Hf2O3 (space group C2/m), -1.5% uniaxial strain along [010]
functional: r²SCAN
unit-cell edge length a: 5.427 angstrom
unit-cell edge length b: 9.032 angstrom
c lattice constant: 5.432 angstrom
density ρ: 10.50 g/cm3
⟨dNN⟩: 2.136 angstrom
minimum distance from Hf to its nearest neighbors: 2.101 angstrom

Ti2Cu3 (space group P4/nmm), +3.38% shear strain between [100] and [001]
functional: SOGGA
electronic DOS in a window of about ±0.2 eV centered on the Fermi energy: 0.486 states/eV per atom
degree of spin polarisation around EF: -5.47 %
maximum atom-resolved spin moment: 0.242 μ_B

Y5HfN6 (space group C2/m), at 5 GPa
functional: MS0
electronic DOS in a window of about ±0.4 eV centered on the Fermi energy: 0.117 states/eV per atom

HgInAsSe (space group R3m), +2.25% shear, axes [1-100] and [11-20]
functional: GGA-PBEsol
R at 589 nm: 39.32 %
RI at 589 nm: 3.401
extinction coefficient at 589 nm: 1.747
RI at 193 nm: 1.490
extinction coefficient at 193 nm: 2.078

FeIr3Ga4 (space group Im-3m)
functional: r²SCAN
average volume per atom: 13.4 Å³/atom

SrHSeBr (space group P6_3mc)
functional: N12
directionally averaged hole effective mass (harmonic mean): 1.424 m₀
Voigt–Reuss–Hill shear modulus: 2.82 GPa
aggregate Young's modulus Y (VRH): 8.03 GPa
elastic constant C11: 20.80 GPa
elastic constant C12: 20.19 GPa

Hg2MgSeTe2 (space group P3m1)
functional: r²SCAN
remark: doubtful: the gap is so narrow that the bands may be inverted
directionally averaged hole effective mass (harmonic mean): 0.073 m₀

As2S3 (space group P2_1/m), lattice parameters set to Sb2S3 values
functional: PBEsol+D3(BJ)
directionally averaged hole effective mass (harmonic mean): 0.351 m₀

Zn3MnO4 (space group Pmmm)
functional: HSE
computed bandgap: 1.28 eV

Sr6TaO8 (space group Fm-3m), under biaxial strain of -1% in the (001) plane
functional: SevenNet-l3i5 (machine-learned potential)
strain energy Es: 1.495 meV per atom
mean in-plane stress σ∥ (positive = tensile): -1.352 GPa

Ca2Co3Zn (space group R-3m)
functional: PBEsol+SOC
net magnetization: 0.53 μ_B/atom

InCuFe2S4 (space group I-42m)
functional: MACE-MPA-0 (machine-learned potential)
bulk modulus: 57 GPa

C10H8I2N2Pt (space group C2/c), P = 0.5 GPa
functional: rVV10
remark: doubtful
directionally averaged hole effective mass (harmonic mean): 2.498 m₀

RuAl2B2 (space group P4/mbm)
functional: MGGAC
electronic DOS in a window of about ±0.2 eV centered on the Fermi energy: 0.187 states/eV per atom

Ag2PbSiO4 (space group P-6m2)
functional: r²SCAN
average volume per atom: 15.5 Å³/atom

H2CoO2, free-standing 2D crystal, 120° spin configuration
functional: GGA-PBEsol
electronic DOS in a window of about ±0.4 eV centered on the Fermi energy: 0.691 states/eV per atom
maximum atom-resolved spin moment: 2.487 μ_B

MoRu5 (space group Cmmm), at 3 GPa
functional: GGA-PBEsol
R at 589 nm: 71.20 %
RI at 589 nm: 3.658
extinction coefficient at 589 nm: 5.394
RI at 193 nm: 0.751
extinction coefficient at 193 nm: 2.606

In2Au4SbAs (space group I4/mmm)
functional: WC
remark: doubtful
electronic DOS in a window of about ±0.2 eV centered on the Fermi energy: 0.446 states/eV per atom

Cd5Hg2STe6 (space group Cm), (001)-plane biaxial strain: +2.4%, cell clamped out of plane
functional: GW (G₀W₀@r2SCAN)
computed bandgap: 0.81 eV

C6H8As2 (space group P21/c), at 4 GPa
functional: r2SCAN+D3(BJ)
electron band mass: 0.41 m₀

LaBi2O4I (space group P4/mmm)
functional: r²SCAN
Voigt–Reuss–Hill shear modulus: 35.43 GPa
aggregate Young's modulus Y (VRH): 90.09 GPa
elastic constant C11: 152.8 GPa
elastic constant C12: 70.46 GPa
elastic constant C13: 31.14 GPa

fluorite-type FeSi2, +3% shear, axes [110] and [001]
functional: DFT-LDA
computed bandgap: 0.00 eV
measured: unstrained FeSi2 (β, Cmce): band gap = 0.87 eV (pseudo-direct, approximate)

MgZnBiSbN4 (space group Pc), (001)-plane biaxial strain: +2%, cell clamped out of plane
functional: HSE
computed lowest direct bandgap: 2.301 eV
median ħω of optical transitions: 5.327 eV

Ba2CaSe2F2 (space group P-4m2)
functional: GGA-PBEsol
bulk modulus: 45 GPa

Mo3CrAl2C2 (space group P3m1)
functional: SevenNet-0 (machine-learned potential)
lowest zone-center optical phonon frequency (negative if imaginary): 41.97 1/cm

Au7Ni2 (space group P-31m), under uniaxial strain of -1.5% in the [1-100] direction
functional: r²SCAN
unit-cell edge length a: 4.915 angstrom
c lattice constant: 6.823 angstrom
density ρ: 17.20 g/cm3
⟨dNN⟩: 2.724 angstrom
minimum distance from Ni to its nearest neighbors: 2.717 angstrom
longest Ni bond length in the first coordination shell: 2.882 angstrom

BaRuO4 (space group I4_1/amd), lattice parameters set to CaRuO4 values
functional: GGA-PBEsol
net magnetization: 0.00 μ_B/atom

Ti3Ru2Mg3 (space group P-62m)
functional: MACE-MPA-0 (machine-learned potential)
lowest zone-center optical phonon frequency (negative if imaginary): 74.28 1/cm

CaHfPb2O6 (space group F-43m)
functional: SevenNet-l3i5 (machine-learned potential)
average volume per atom: 14.7 Å³/atom

CsPbCO3H (space group P-6m2)
functional: GGA-PBEsol
electron band mass: 0.17 m₀

CoPt6In (space group P4/mmm), -1% biaxial strain in the (001) plane
functional: GGA-PBEsol
remark: not the ground state
strain energy Es: 2.497 meV per atom
mean in-plane stress σ∥ (positive = tensile): -2.879 GPa

V2Si (space group I4/mcm)
functional: SG4
average volume per atom: 13.0 Å³/atom